Computed values

cubic hafnium nitride (HfN) in Fm-3m, Sn impurity, chemical-potential range limited by precipitation of the pure elements or by vacancies forming spontaneously, without other compounds as competing phases; PBEsol on r²SCAN geometries (remark: the same calculation in r2SCAN missed its lab check); equilibrium activation energy Q for diffusion via Hf vacancies in the Hf-rich limit, measured from its lowest-energy site 5.91 eV; equilibrium activation energy for diffusion by the N vacancy mechanism, relative to its most stable site (Hf-rich limit) 4.21 eV; equilibrium activation energy for diffusion by the Hf vacancy mechanism, relative to its most stable site (N-rich limit) 4.01 eV; equilibrium activation energy Q for diffusion via N vacancies in the N-rich limit, measured from its lowest-energy site 9.90 eV
cubic hafnium carbide (HfC) in Fm-3m, Mo impurity, chemical-potential range limited by precipitation of the pure elements or by vacancies forming spontaneously, without other compounds as competing phases; PBEsol on r²SCAN geometries (remark: the same calculation in r2SCAN missed its lab check; this route is in doubt); equilibrium activation energy Q for diffusion via Hf vacancies in the Hf-rich limit, measured from its lowest-energy site 13.32 eV; equilibrium activation energy for diffusion by the Hf vacancy mechanism, relative to its most stable site (C-rich limit) 12.10 eV